{"compound": "α-cristobalite SiO2(101) with 4.9 single Si-OH groups per nm²", "system": "reaction O-Cu(hfac)* + H2O → O-Cu(OH)* + Hhfac (co-reactant's ligand exchange; following O-H* + Cu(hfac)2 → O-Cu(hfac)* + Hhfac; the grafted Cu is bonded to one O of the surface), slab model with a 1.63 nm² lateral cell", "method": "HSE06-D3(BJ)//r2SCAN+rVV10", "remark": "not checked against measurements", "adsorption energy before reaction (negative if bound) [eV]": -0.99, "reaction energy (from the separated reactants to the separated products) [eV]": 0.86, "reaction energy (from the separated reactants to the adsorbed products, before desorption) [eV]": 0.35, "desorption energy of the gaseous product [eV]": 0.51}
{"compound": "clean Ge(001)-(2×1)", "system": "reaction Si3H8(g) → SiH(SiH3)2* + H* (dissociative adsorption; SiH(SiH3)2 goes to the Sn atom and H to the Ge atom) at the two atoms of one dimer (bare Ge and bare Sn), slab model with a 2.56 nm² lateral cell", "method": "r2SCAN+rVV10", "remark": "not checked against measurements", "adsorption energy before reaction (negative if bound) [eV]": -0.71, "reaction energy (from the separated reactants to the product, at the best site found) [eV]": -1.76}
{"compound": "Si(110), with one H on each top Si atom", "system": "etch step (*Si)(*SiH)2Si• + CF3I(g) → (*Si)(*SiH)2SiI + CF3(g) (the dangling bond taking I from CF3I), 1.25 nm² cell", "method": "HSE06-D3(BJ)//r2SCAN+rVV10 with a ωB97M-V cluster correction", "remark": "not checked against measurements", "adsorption energy before reaction (negative if bound) [eV]": -0.30, "reaction energy (from the separated reactants to the separated products) [eV]": -0.66, "reaction energy (from the separated reactants to the adsorbed products, before desorption) [eV]": -0.77, "desorption energy of the gaseous product [eV]": 0.11}
{"compound": "AlN(10-10) surface terminated by one OH per top-layer Al and one H per top-layer N", "system": "reaction O-H* + InMe3 → O-InMe2* + CH4 (first ligand exchange), slab model with a 0.93 nm² lateral cell", "method": "HSE06-D3(BJ)//r2SCAN+rVV10", "remark": "not checked against measurements", "adsorption energy before reaction (negative if bound) [eV]": -1.04, "reaction energy (from the separated reactants to the separated products) [eV]": -1.84, "reaction energy (from the separated reactants to the adsorbed products, before desorption) [eV]": -1.98, "desorption energy of the gaseous product [eV]": 0.14}
{"compound": "hydroxylated HfO2 (monoclinic) (-111), 2.3 terminal + 2.3 bridging OH/nm^2", "system": "reaction O-H* + Cu(hfac)2 → O-Cu(hfac)* + Hhfac (first ligand exchange), slab model with a 1.31 nm² lateral cell", "method": "rev-vdW-DF2//r2SCAN+rVV10", "remark": "not checked against measurements; a bond of the adsorbed molecule has already changed", "adsorption energy before reaction (negative if bound) [eV]": -1.87}
{"compound": "H-Ge(111) surface with each top Ge atom singly terminated", "system": "etch step (*Ge)GeH3 + HF(g) → *GeH + GeH3F(g) (HF breaking the last Ge-Ge back bond), simulation box with 1.25 nm² in-plane area", "method": "HSE06-D3(BJ)//r2SCAN+rVV10 with a ωB97M-V cluster correction", "remark": "not checked against measurements", "adsorption energy before reaction (negative if bound) [eV]": -0.15, "reaction energy (from the separated reactants to the separated products) [eV]": 0.15, "reaction energy (from the separated reactants to the adsorbed products, before desorption) [eV]": -0.08, "desorption energy of the gaseous product [eV]": 0.23}
{"compound": "clean InAs (110) facet", "system": "reaction NH3(g) → NH2* + H* (dissociative adsorption; NH2 goes to the In atom and H to the As atom) at two bonded surface atoms (bare In and bare As), slab model with a 1.57 nm² lateral cell", "method": "r2SCAN+rVV10", "remark": "not checked against measurements", "adsorption energy before reaction (negative if bound) [eV]": -1.16, "reaction energy (from the separated reactants to the product) [eV]": 0.54}
{"compound": "clean GaAs(001) with the c(4×4)β reconstruction", "system": "reaction CCl4(g) → CCl3* + Cl* (dissociative adsorption) at the two atoms of one dimer (bare As and bare As), the block's central dimer, A_cell = 1.28 nm²", "method": "RPBE//r2SCAN+rVV10", "remark": "not checked against measurements", "adsorption energy before reaction (negative if bound) [eV]": 0.23, "reaction energy (from the separated reactants to the product) [eV]": 0.89}